DFT results

- In5Al2N7 (C2), +1.6% biaxial strain in the (001) plane: GGA-PBEsol first-shell In bond distance (max.) 2.195 Å, strain perpendicular to the (001) plane -1.674 %
- orthorhombic AlIn<sub>2</sub>P<sub>2</sub>Sb (Imm2), (100) biaxial strain, ε = -0.75%: GGA-PBEsol first-shell In bond distance (max.) 2.748 Å, strain perpendicular to the (100) plane 0.531 %
- tetragonal ordered InTe<sub>0.6</sub>S<sub>0.4</sub> (I4/mmm), uniaxial strain ∥ [100]: -1.5%: GGA-PBEsol (remark: doubtful: the result may have an error that comes from the set-up or the analysis) first-shell In bond distance (max.) 3.001 Å
- monoclinic GaInPAs (Pm), (100) biaxial strain, ε = -3%: GGA-PBEsol first-shell In bond distance (max.) 2.568 Å, strain perpendicular to the (100) plane 1.754 %
- Y2ScInN4 (P2/m), -1% biaxial strain in the (010) plane: GGA-PBEsol first-shell In bond distance (max.) 2.381 Å, strain perpendicular to the (010) plane 0.584 %
- orthorhombic scandium indium gallium nitride (ScIn<sub>2</sub>GaN<sub>4</sub>) (Cmmm), (001) biaxial strain, ε = +2.4%: GGA-PBE first-shell In bond distance (max.) 2.349 Å, strain perpendicular to the (001) plane -2.007 %
- monoclinic intermetallic NiAl<sub>2</sub>In (P2/m), (001) biaxial strain, ε = -1.2%: GGA-PBE first-shell In bond distance (max.) 3.019 Å, strain perpendicular to the (001) plane 1.023 %
- thortveitite-type In<sub>2</sub>Ge<sub>2</sub>O<sub>7</sub>, uniaxial strain ∥ [100]: -1.6%: GGA-PBE first-shell In bond distance (max.) 2.225 Å, mean transverse strain ε<sub>trans</sub> 0.622 %